Calculated properties

Compound, System, Method, Remark, Result
non-crystalline InGaZnO4, "O atom (bonded to 1 In, 1 Ga and 1 Zn; 3.51 Å from the defect) at interstitial H (charge -1; as a hydroxyl; nearest metals Zn at 2.4 Å, Ga at 2.5 Å, Ga at 2.5 Å, In at 2.7 Å and Zn at 3.2 Å)", r2SCAN, "such values missed their lab check; a learned potential made the glass; metals trap two of the electrons, and in HSE06 such forms are almost never as stable as charge +1; includes a lasting rearrangement of the glass", ¹⁷O quadrupolar coupling constant C_Q 4.39 MHz; asymmetry parameter of the nuclear quadrupole interaction 0.87
Ga-Zn-O in the amorphous phase (Ga:Zn at. ratio 1:2), "O atom (bonded to 4 Zn; 3.93 Å from the defect) at interstitial H (charge +1; as a hydroxyl; nearest metals Zn at 2.5 Å, Zn at 2.7 Å, Zn at 2.8 Å, Ga at 2.8 Å and Ga at 3.1 Å)", HSE06 on r2SCAN geometries, such values missed their lab check; a learned potential made the glass; includes a lasting rearrangement of the glass, ¹⁷O quadrupolar coupling constant C_Q 3.27 MHz
amorphous 1:3:2 indium-gallium-zinc oxide, "O atom (bonded to 1 In, 1 Ga and 1 Zn; 2.94 Å from the defect) at an O vacancy (charge 0; the missing O was bonded to 2 In, 1 Ga and 1 Zn; nearest metals In at 1.4 Å, Ga at 1.6 Å, In at 2.5 Å, Zn at 2.6 Å and Ga at 3.7 Å)", HSE06 on r2SCAN geometries, such values missed their lab check; a learned potential made the glass, ¹⁷O quadrupolar coupling constant C_Q 5.15 MHz
In-Zn-O in the amorphous phase (In:Zn at. ratio 1:1), "O atom (bonded to 2 In and 2 Zn at 1.95 to 2.21 Å), undefected host, quenched structure no. 1", r2SCAN, such values missed their lab check; a learned potential made the glass, ¹⁷O quadrupolar coupling constant C_Q 1.26 MHz; asymmetry parameter of the nuclear quadrupole interaction 0.43
amorphous 3:2:1 indium-gallium-zinc oxide, "O atom (bonded to 2 In and 1 Ga; 2.63 Å from the defect) at interstitial H (charge -1; as H on metal; nearest metals Ga at 1.6 Å, In at 2.5 Å, In at 2.7 Å, Ga at 3.2 Å and Ga at 3.3 Å)", HSE06 on r2SCAN geometries, such values missed their lab check; a learned potential made the glass; usually not the lowest form at this charge; includes a lasting rearrangement of the glass, ¹⁷O quadrupolar coupling constant C_Q 6.75 MHz
In-Ga-O in the amorphous phase (In:Ga at. ratio 1:1), "O atom (bonded to 3 In; 3.07 Å from the defect) at an O vacancy holding one H (charge -1; as H on metal; the missing O was bonded to 1 In and 2 Ga; nearest metals In at 1.5 Å, Ga at 1.7 Å, Ga at 2.7 Å, Ga at 3.5 Å and In at 3.7 Å)", r2SCAN, "such values missed their lab check; a learned potential made the glass; metals trap two of the electrons, and in HSE06 such forms are almost never as stable as charge +1", ¹⁷O quadrupolar coupling constant C_Q 5.17 MHz; asymmetry parameter of the nuclear quadrupole interaction 0.70
In-Zn-O in the amorphous phase (In:Zn at. ratio 1:3), "O atom (bonded to 2 In and 2 Zn; 3.49 Å from the defect) at interstitial H (charge -1; as a hydroxyl; nearest metals Zn at 2.2 Å, Zn at 2.3 Å, In at 2.5 Å, In at 2.6 Å and In at 2.6 Å)", LAK on r2SCAN geometries, "such values missed their lab check; a learned potential made the glass; it may ionize in a larger cell; metals trap two of the electrons, and in HSE06 such forms are almost never as stable as charge +1; includes a lasting rearrangement of the glass", ¹⁷O quadrupolar coupling constant C_Q 2.68 MHz
amorphous In-Ga-Zn oxide (In:Ga:Zn = 1:3:6), "O atom (bonded to 1 In and 2 Ga; 3.00 Å from the defect) at an O vacancy holding one H (charge -1; as H on metal; the missing O was bonded to 1 Ga and 2 Zn; nearest metals Ga at 1.5 Å, Zn at 1.7 Å, Zn at 1.8 Å, Zn at 2.7 Å and Ga at 3.3 Å)", r2SCAN, "such values missed their lab check; a learned potential made the glass; metals trap two of the electrons, and in HSE06 such forms are almost never as stable as charge +1", ¹⁷O quadrupolar coupling constant C_Q 4.99 MHz; asymmetry parameter of the nuclear quadrupole interaction 0.31
amorphous 4:1:1 indium-gallium-zinc oxide, "O atom (bonded to 4 In; 2.83 Å from the defect) at an O vacancy holding one H (charge +1; as H on metal; the missing O was bonded to 4 In; nearest metals In at 2.0 Å, In at 2.1 Å, In at 2.2 Å, In at 2.8 Å and In at 3.7 Å)", r2SCAN, such values missed their lab check; a learned potential made the glass, ¹⁷O quadrupolar coupling constant C_Q 1.43 MHz; asymmetry parameter of the nuclear quadrupole interaction 0.65
amorphous In-Ga-Zn oxide (In:Ga:Zn = 3:1:2), "O atom (bonded to 2 In and 2 Ga at 1.86 to 2.52 Å), defect-free, quenched sample 3", HSE06 on r2SCAN geometries, such values missed their lab check; a learned potential made the glass, ¹⁷O quadrupolar coupling constant C_Q 3.86 MHz
non-crystalline Ga2O3, "O atom (bonded to 3 Ga; 3.10 Å from the defect) at an O vacancy (charge 0; the missing O was bonded to 3 Ga; nearest metals Ga at 1.5 Å, Ga at 1.6 Å, Ga at 2.2 Å, Ga at 3.4 Å and Ga at 3.5 Å)", LAK on r2SCAN geometries, such values missed their lab check; a learned potential made the glass, ¹⁷O quadrupolar coupling constant C_Q 5.37 MHz
amorphous 5:1:3 indium-gallium-zinc oxide, "O atom (bonded to 3 In and 1 Zn; 3.68 Å from the defect) at an O vacancy holding two H (charge +2; as one H on metal and a hydroxyl; the missing O was bonded to 3 In and 1 Ga; nearest metals Ga at 1.8 Å, In at 2.3 Å, In at 2.3 Å, In at 2.3 Å and In at 3.5 Å)", LAK on r2SCAN geometries, such values missed their lab check; a learned potential made the glass, ¹⁷O quadrupolar coupling constant C_Q 3.24 MHz
amorphous 1:1:4 indium-gallium-zinc oxide, "O atom (bonded to 4 Zn at 1.99 to 2.09 Å), undefected host, quenched structure no. 1", r2SCAN with semicore states, "such values missed their lab check; a learned potential made the glass; the sign means little, as η is near 1", ¹⁷O quadrupolar coupling constant C_Q -2.00 MHz
amorphous 1:2:1 indium-gallium-zinc oxide, "O atom (bonded to 2 Ga and 1 Zn at 1.85 to 1.90 Å), undefected host, quenched structure no. 4", r2SCAN with semicore states, such values missed their lab check; a learned potential made the glass, ¹⁷O quadrupolar coupling constant C_Q 5.59 MHz
amorphous 2:2:1 indium-gallium-zinc oxide, "O atom (bonded to 2 In and 1 Ga at 1.79 to 2.27 Å), undefected host, quenched structure no. 4", LAK on r2SCAN geometries, "such values missed their lab check; a learned potential made the glass; the sign means little, as η is near 1", ¹⁷O quadrupolar coupling constant C_Q -4.17 MHz
amorphous 3:1:1 indium-gallium-zinc oxide, "O atom (bonded to 1 In, 1 Ga and 1 Zn; 1.50 Å from the defect) at interstitial H (charge -1; as a hydroxyl; nearest metals Zn at 2.5 Å, Ga at 2.5 Å, Zn at 2.5 Å, In at 2.6 Å and In at 2.8 Å)", LAK on r2SCAN geometries, "such values missed their lab check; a learned potential made the glass; it may ionize in a larger cell; metals trap two of the electrons, and in HSE06 such forms are almost never as stable as charge +1; includes a lasting rearrangement of the glass", ¹⁷O quadrupolar coupling constant C_Q 3.88 MHz